Computed values

* monoclinic YLuO3 [P2/m, #10]: r²SCAN E_f -3.81 eV/atom
* Ba2SrPbPt2O6 [Cm]: BLYP (remark: doubtful: it includes the strain energy of another functional's geometry) E_f -1.93 eV/atom